Within r2SCAN+rVV10, HgI2Br8 (C2/m) is found to have a n(Hg 5d) per atom summed over filled states of 9.9, a VBM-referenced center of mass of the occupied Hg 5d partial DOS of -6.03 eV, a n(I 5p) per atom summed over filled states of 4.6, a VBM-referenced center of mass of the occupied I 5p partial DOS of -2.43 eV, a n(Br 4p) per atom summed over filled states of 5.2 and a VBM-referenced center of mass of the occupied Br 4p partial DOS of -2.09 eV.

Within r2SCAN+rVV10, HPOCl3AsF6 (Pnma) is found to have a n(P 3p) per atom summed over filled states of 1.4, a VBM-referenced center of mass of the occupied P 3p partial DOS of -4.74 eV, a n(O 2p) per atom summed over filled states of 4.9, a VBM-referenced center of mass of the occupied O 2p partial DOS of -3.29 eV, a n(Cl 3p) per atom summed over filled states of 5.1 and a VBM-referenced center of mass of the occupied Cl 3p partial DOS of -1.51 eV.

Within r2SCAN+rVV10, C21H21ClSn (R3) is found to have a n(Sn 5s) per atom summed over filled states of 1.1, a VBM-referenced center of mass of the occupied Sn 5s partial DOS of -6.88 eV, a n(Sn 5p) per atom summed over filled states of 1.7, a n(C 2p) per atom summed over filled states of 3.2, a n(H 1s) per atom summed over filled states of 0.7 and a VBM-referenced center of mass of the occupied H 1s partial DOS of -5.37 eV.

Within r2SCAN+rVV10, Rb3TaTe4 (I-43m) is found to have a n(Te 5p) per atom summed over filled states of 4.8 and a VBM-referenced center of mass of the occupied Te 5p partial DOS of -1.33 eV.

Ba2Pd4InBi3 (P-4m2) was studied in r2SCAN+rVV10, where its n(In 5p) per atom summed over filled states equals 2.1, its n(Bi 6s) per atom summed over filled states equals 1.7, its bismuth 6s band centre (filled states only, Fermi level at zero) equals -11.16 eV, its n(Bi 6p) per atom summed over filled states equals 3.7 and its bismuth 6p band centre (filled states only, Fermi level at zero) equals -2.87 eV.

Within DFT-r2SCAN, GaCuPtNi (F-43m) is found to have a n(Ga 4s) per atom summed over filled states of 1.2, a gallium 4s band centre (filled states only, Fermi level at zero) of -7.84 eV, a n(Ga 4p) per atom summed over filled states of 2.5 and a gallium 4p band centre (filled states only, Fermi level at zero) of -4.55 eV.

Within r2SCAN+rVV10, C12H30N2O7 (R3) is found to have a n(C 2p) per atom summed over filled states of 2.8, a VBM-referenced center of mass of the occupied C 2p partial DOS of -5.66 eV, a n(H 1s) per atom summed over filled states of 0.6, a VBM-referenced center of mass of the occupied H 1s partial DOS of -5.72 eV, a n(O 2p) per atom summed over filled states of 4.7 and a VBM-referenced center of mass of the occupied O 2p partial DOS of -3.77 eV.

Within DFT-r2SCAN, Pt12TaY3 (P4/mmm) is found to have a n(Y 4d) per atom summed over filled states of 2.2, an yttrium 4d band centre (filled states only, Fermi level at zero) of -3.42 eV, a n(Ta 5d) per atom summed over filled states of 3.7, a tantalum 5d band centre (filled states only, Fermi level at zero) of -4.10 eV, a n(Pt 5d) per atom summed over filled states of 9.0 and a platinum 5d band centre (filled states only, Fermi level at zero) of -3.29 eV.

MgCrSi2O6 (Pbca) was studied in r2SCAN+U, where its n(Cr 3d) per atom summed over filled states equals 4.4, its VBM-referenced center of mass of the occupied Cr 3d partial DOS equals -1.57 eV, its n(Si 3p) per atom summed over filled states equals 0.9, its VBM-referenced center of mass of the occupied Si 3p partial DOS equals -7.17 eV, its n(O 2p) per atom summed over filled states equals 5.2 and its VBM-referenced center of mass of the occupied O 2p partial DOS equals -5.41 eV.

Within DFT-r2SCAN, Al9Pd4Y11 (Cmmm) is found to have a n(Y 4d) per atom summed over filled states of 2.1, an yttrium 4d band centre (filled states only, Fermi level at zero) of -2.12 eV, a n(Pd 4d) per atom summed over filled states of 9.2, a palladium 4d band centre (filled states only, Fermi level at zero) of -3.78 eV, a n(Al 3p) per atom summed over filled states of 2.3 and an aluminum 3p band centre (filled states only, Fermi level at zero) of -2.08 eV.

PaSr2CsO5 (Immm) was studied in DFT-r2SCAN, where its n(O 2p) per atom summed over filled states equals 5.0 and its VBM-referenced center of mass of the occupied O 2p partial DOS equals -1.45 eV.

Al2GaRbCl8 (R-3) was studied in r2SCAN+rVV10, where its n(Cl 3p) per atom summed over filled states equals 5.5 and its VBM-referenced center of mass of the occupied Cl 3p partial DOS equals -2.16 eV.

Within r2SCAN+U+rVV10, C12H24Ba2Cl2N4NiO18 (P-1) is found to have a n(Ba 5p) per atom summed over filled states of 6.0, a VBM-referenced center of mass of the occupied Ba 5p partial DOS of -10.20 eV, a n(Ni 3d) per atom summed over filled states of 8.2, a VBM-referenced center of mass of the occupied Ni 3d partial DOS of -2.46 eV, a n(C 2p) per atom summed over filled states of 2.1 and a VBM-referenced center of mass of the occupied C 2p partial DOS of -5.50 eV.

Within r2SCAN+rVV10, C15H17Cl2NO (Cc) is found to have a n(C 2p) per atom summed over filled states of 2.8, a VBM-referenced center of mass of the occupied C 2p partial DOS of -5.11 eV, a n(H 1s) per atom summed over filled states of 0.7, a VBM-referenced center of mass of the occupied H 1s partial DOS of -5.60 eV, a n(O 2p) per atom summed over filled states of 4.5 and a VBM-referenced center of mass of the occupied O 2p partial DOS of -3.91 eV.

InNbRh2 (P4/mmm) was studied in DFT-r2SCAN, where its n(Rh 4d) per atom summed over filled states equals 8.3, its rhodium 4d band centre (filled states only, Fermi level at zero) equals -2.75 eV, its n(Nb 4d) per atom summed over filled states equals 4.0, its niobium 4d band centre (filled states only, Fermi level at zero) equals -2.60 eV, its n(In 5s) per atom summed over filled states equals 1.0 and its indium 5s band centre (filled states only, Fermi level at zero) equals -6.76 eV.

Within r2SCAN+rVV10, VPdRb2S4 (Fddd) is found to have a n(Rb 4p) per atom summed over filled states of 6.0, a rubidium 4p band centre (filled states only, Fermi level at zero) of -11.01 eV, a n(Pd 4d) per atom summed over filled states of 8.9, a palladium 4d band centre (filled states only, Fermi level at zero) of -2.97 eV, a n(V 3d) per atom summed over filled states of 3.8 and a vanadium 3d band centre (filled states only, Fermi level at zero) of -2.85 eV.

Within r2SCAN+rVV10, Ag2GeSiSe4 (Pmn2_1) is found to have a n(Se 4p) per atom summed over filled states of 4.6 and a VBM-referenced center of mass of the occupied Se 4p partial DOS of -3.05 eV.

Within r2SCAN+rVV10, Np2CeTl2Se6 (C2/m) is found to have a n(Np 6d) per atom summed over filled states of 2.1, a n(Np 5f) per atom summed over filled states of 4.1, a VBM-referenced center of mass of the occupied Np 5f partial DOS of -0.68 eV, a n(Se 4p) per atom summed over filled states of 4.5 and a VBM-referenced center of mass of the occupied Se 4p partial DOS of -2.44 eV.

Within r2SCAN+U, NpMnCa2O6 (R-3) is found to have a n(Mn 3d) per atom summed over filled states of 5.1, a VBM-referenced center of mass of the occupied Mn 3d partial DOS of -2.83 eV, a n(Np 6d) per atom summed over filled states of 1.7, a VBM-referenced center of mass of the occupied Np 6d partial DOS of -4.73 eV, a n(Np 5f) per atom summed over filled states of 3.6 and a VBM-referenced center of mass of the occupied Np 5f partial DOS of -2.64 eV.

DyPr2Cs3S6 (C2/m) was studied in r2SCAN+rVV10, where its n(Cs 5p) per atom summed over filled states equals 6.0, its VBM-referenced center of mass of the occupied Cs 5p partial DOS equals -7.82 eV, its n(Pr 5d) per atom summed over filled states equals 1.8, its n(Dy 5d) per atom summed over filled states equals 1.7, its n(S 3p) per atom summed over filled states equals 4.9 and its VBM-referenced center of mass of the occupied S 3p partial DOS equals -1.21 eV.

Within DFT-r2SCAN, Ga2AuBa6N (P2_1/c) is found to have a n(Ba 5p) per atom summed over filled states of 6.0, a barium 5p band centre (filled states only, Fermi level at zero) of -14.08 eV, a n(Au 5d) per atom summed over filled states of 9.9, a gold 5d band centre (filled states only, Fermi level at zero) of -4.88 eV, a n(Ga 4s) per atom summed over filled states of 1.7 and a gallium 4s band centre (filled states only, Fermi level at zero) of -5.38 eV.

Within DFT-r2SCAN, Nb7O13 (P-1) is found to have a n(Nb 4d) per atom summed over filled states of 3.0, a niobium 4d band centre (filled states only, Fermi level at zero) of -4.92 eV, a n(O 2p) per atom summed over filled states of 4.9 and an oxygen 2p band centre (filled states only, Fermi level at zero) of -6.01 eV.

In2Pt3La (Pnma) was studied in DFT-r2SCAN, where its n(In 5s) per atom summed over filled states equals 1.1, its indium 5s band centre (filled states only, Fermi level at zero) equals -6.37 eV, its n(In 5p) per atom summed over filled states equals 2.0 and its indium 5p band centre (filled states only, Fermi level at zero) equals -3.66 eV.

Within DFT-r2SCAN, Ga6Mn6Sc (Imm2) is found to have a n(Sc 3d) per atom summed over filled states of 1.9, a scandium 3d band centre (filled states only, Fermi level at zero) of -2.03 eV, a n(Mn 3d) per atom summed over filled states of 5.7, a manganese 3d band centre (filled states only, Fermi level at zero) of -2.80 eV, a n(Ga 4s) per atom summed over filled states of 1.3 and a gallium 4s band centre (filled states only, Fermi level at zero) of -6.55 eV.

TlHfSe2F (P21/m) was studied in r2SCAN+rVV10, where its n(Se 4p) per atom summed over filled states equals 4.6, its VBM-referenced center of mass of the occupied Se 4p partial DOS equals -2.11 eV, its n(F 2p) per atom summed over filled states equals 5.5 and its VBM-referenced center of mass of the occupied F 2p partial DOS equals -5.43 eV.

Within r2SCAN+rVV10, Nb2TiTe6 (C2/m) is found to have a n(Te 5p) per atom summed over filled states of 4.2 and a tellurium 5p band centre (filled states only, Fermi level at zero) of -2.97 eV.

MoMnRhGe (F-43m) was studied in DFT-r2SCAN, where its n(Ge 4s) per atom summed over filled states equals 1.3, its germanium 4s band centre (filled states only, Fermi level at zero) equals -9.89 eV, its n(Ge 4p) per atom summed over filled states equals 2.9 and its germanium 4p band centre (filled states only, Fermi level at zero) equals -4.44 eV.

GaBa4Sb (Pnma) was studied in DFT-r2SCAN, where its n(Ba 5p) per atom summed over filled states equals 6.0, its barium 5p band centre (filled states only, Fermi level at zero) equals -14.57 eV, its n(Ga 4s) per atom summed over filled states equals 1.7, its gallium 4s band centre (filled states only, Fermi level at zero) equals -5.31 eV, its n(Ga 4p) per atom summed over filled states equals 3.6 and its gallium 4p band centre (filled states only, Fermi level at zero) equals -0.73 eV.

PrKF4 (Pnma) was studied in DFT-r2SCAN, where its n(K 3p) per atom summed over filled states equals 6.0, its VBM-referenced center of mass of the occupied K 3p partial DOS equals -9.15 eV, its n(Pr 5d) per atom summed over filled states equals 1.0, its VBM-referenced center of mass of the occupied Pr 5d partial DOS equals -2.02 eV, its n(F 2p) per atom summed over filled states equals 5.6 and its VBM-referenced center of mass of the occupied F 2p partial DOS equals -1.11 eV.

Within DFT-r2SCAN, Ga8Zn3Mg2 (C2/m) is found to have a n(Zn 3d) per atom summed over filled states of 9.9, a zinc 3d band centre (filled states only, Fermi level at zero) of -7.91 eV, a n(Ga 4s) per atom summed over filled states of 1.2, a gallium 4s band centre (filled states only, Fermi level at zero) of -6.55 eV, a n(Ga 4p) per atom summed over filled states of 2.5 and a gallium 4p band centre (filled states only, Fermi level at zero) of -3.66 eV.

Sn2CeLi (Cmcm) was studied in DFT-r2SCAN, where its n(Ce 5d) per atom summed over filled states equals 2.1, its cerium 5d band centre (filled states only, Fermi level at zero) equals -2.11 eV, its n(Ce 4f) per atom summed over filled states equals 1.2, its cerium 4f band centre (filled states only, Fermi level at zero) equals -0.66 eV, its n(Sn 5s) per atom summed over filled states equals 1.4 and its tin 5s band centre (filled states only, Fermi level at zero) equals -7.62 eV.

Within r2SCAN+rVV10, Y2MgTe3 (R-3c) is found to have a n(Y 4d) per atom summed over filled states of 2.2, a n(Te 5s) per atom summed over filled states of 1.7, a tellurium 5s band centre (filled states only, Fermi level at zero) of -12.59 eV, a n(Te 5p) per atom summed over filled states of 4.7 and a tellurium 5p band centre (filled states only, Fermi level at zero) of -4.23 eV.